Calculated properties

According to r2SCAN, galenobismutite (Bi2PbS4) has a density-of-states mass of the electrons of 0.96 mₑ, an electron mass in the lightest direction of 0.26 mₑ, an electron mass in the heaviest direction of 2.07 mₑ, an electrons' distance to the next band at their edge of 0.30 eV, a density-of-states mass of the holes of 0.88 mₑ and a hole mass in the lightest direction of 0.32 mₑ.